Computed values

Q: What does DFT (LDA) give for FeIr7 in Fm-3m (at 15 GPa) (remark: not the ground state)?
A: The density of states within about 0.2 eV of the Fermi energy is 1.076 states/eV per atom, the highest spin moment of any atom is 0.000 μB and the near-E_F spin polarization is 18.64 %.

Q: What does DFT (PBEsol) give for ScHfN2 in P4/mmm?
A: The density of states within about 0.2 eV of the Fermi energy is 0.215 states/eV per atom, the avg. Fermi velocity v_F is 9.205 10⁵ m/s, the Drude ħω_p (rms average over x, y and z) is 6.912 eV, the ħω_p,ab is 6.981 eV, the Drude plasma energy ħω_p along the c axis is 6.772 eV and the product of resistivity and electron mean free path, averaged over directions is 10.33 10⁻¹⁶ Ω m².